## In dangling-bond defect (two In–As back bonds, one In–O) in the interfacial region of HfO$_{2}$ on In-terminated InAs(001), 0.3 Å into the InAs from interface 1, the upper cation-terminated (001) face of InAs against HfO2, total charge 0, reaction: among the atoms of In• + HF, a step that breaks As-In and F-H and forms As-H
r2SCAN meta-GGA results
remark: one path at one site in one model; a more direct path may be much lower; not checked against measurements
energy of the transition state with respect to the neutral dangling bond plus free HF: 0.22 eV